Simulation summary

HfO2 (space group Pca21), Al on Hf's site next to Y on Hf's site by hybrid DFT (HSE06) → binding energy (positive if they attract) (Al_Hf(0) + Y_Hf(0) → Al_Hf–Y_Hf(0)) 1.34 eV, binding energy (positive if they attract) (Al_Hf(-1) + Y_Hf(-1) → Al_Hf–Y_Hf(-2)) -0.01 eV